| crystal | space group | system | method | result | experimental value |
|---|---|---|---|---|---|
| Co4Sn6Te3S3 | R3 | - | DFT-HSE06 | computed electronic band gap 0.97 eV | - |
| RaTl4Se7 | #31 | - | r²SCAN+rVV10 | net magnetization 0.00 μB per atom | - |
| Zn8Mg19N18 | #139 | gap: HSE06, wavelength: 193, period: 100, width: 30, height: 180 | r²SCAN with the gap of HSE06, with independent particles | optical constant n of the film at a wavelength of 193 nm 2.20; k (film, λ = 193 nm) 1.16 | - |
| Nb3TaC4 | #221 | spin-orbit: if heavy | Eliashberg theory (on r²SCAN's linear response, with PBEsol's spin-orbit correction) | superconducting transition temperature from isotropic Eliashberg theory 15.2 K; anisotropic Eliashberg T_c (r2SCAN, with any spin-orbit correction) 15.4 K; λ_e-ph 0.99; ω_log (r2SCAN, with any SOC correction) 23.6 meV; r2SCAN electronic specific heat coefficient γ, including any spin-orbit correction 12.71 mJ/(mol K²); clean-limit λ_L (r2SCAN, SOC-corrected where applicable) 36 nm | - |
| NaNO | #14 | - | r²SCAN+rVV10 | mass density 2.59 g/cm³; energy relative to the most stable decomposition products 61 meV atom⁻¹; E_coh per atom 3.79 eV/atom | NaNO (phase not stated): density 2.47 g/cm³ |
| Sn2CdCu5Te4Se4 | #111 | (101) facet | DFT-r2SCAN | work function Φ 5.04 eV | - |
| SnZn2P2Te | #119 | - | r²SCAN+rVV10 | volume 24.1 A^3/atom | - |
| Ta2ZrCaO2N4 | #1 | (001) facet | DFT-r2SCAN | surface energy 1.58 J m⁻² | - |